{"compound": "Ir(111)-(2×2)-O (θ = 1/4, fcc sites)", "system": "surface Ir atom (bonded to 9 Ir, and to Cl of the adsorbate; 1.2 Å below the adsorbate-free surface's top heavy atom) beside intact adsorbed SiMe2Cl2, coverage 0.98 per nm²", "method": "r2SCAN ΔSCF on r2SCAN+rVV10 geometries", "remark": "its lab check passed, but had no case like this; at best metastable, as a reacted form is lower", "EB(Ir 4f7/2) (EF = 0, calibrated to one experimental line) [eV]": 60.31, "iridium 4f7/2 core-electron binding energy shift (ΔCEBE) from the same level in the substrate [eV]": -0.49, "initial-state component of the Ir 4f7/2 binding energy shift with respect to the substrate line [eV]": -0.50, "Ir 4f7/2 XPS shift due to final-state effects, measured from the substrate's own peak [eV]": 0.01}